Computed values

compound & symmetry & system & theory & volume [Å³ per atom] \\
\hline
γ-InSe & R3m, no. 160 & P = 3 GPa & PET-OMAD-S+D3(BJ) (machine-learned potential) & 26 \\
Ti$_4$TaN$_5$ & Immm, no. 71 & - & SevenNet-0 (machine-learned potential) & 10 \\